[r²SCAN+rVV10] monoclinic Cu₂Te₃ [C2/m, no. 12]: density = 7.36 g/cc, ΔE vs. competing phases = 54 meV per atom, cohesive energy = 3.13 eV/atom, DOS at EF = 0.38 per eV per atom
[HSE06] wolframite-type manganese molybdate: maximum magnetic moment on an individual atom = 4.15 Bohr magnetons, μ_0M_s = 0.00 T, energetic preference for ferromagnetism over the lowest-lying alternative ordering = -13 meV per magnetic atom
[r²SCAN+U+rVV10] monoclinic Ni₅O₆ [C2/m, no. 12]: computed Eg^dir = 0.65 eV
[r2SCAN] triclinic Ba₈Sr₇Bi₈CdIn₈O₄₈ [P1, no. 1], (2-10)-oriented surface: γ_surf = 1.14 J/m^2
[RPA, on RPBE's structures] orthorhombic platinum digermanide (PtGe₂) [Pnnm, no. 58], (101)-oriented surface, sites: 1: oxygen adsorption energy in the random phase approximation = 0.06 eV, E_ads^RPA(CO) = -0.60 eV, adsorption energy difference (O minus CO) in the random phase approximation = 0.66 eV
[r2SCAN] orthorhombic ScAsS [Pnma, no. 62]: incompressibility = 54 GPa
[HSE06] rhombohedral KSmSe₂ [R-3m, no. 166] (remark: 4f levels left out): computed Eg^dir = 3.37 eV, computed band gap including spin-orbit coupling = 2.48 eV
[r²SCAN+rVV10] tetragonal LiCuIn₂Te₄ [I-4, no. 82]: lowest antisite pair formation energy = -0.03 eV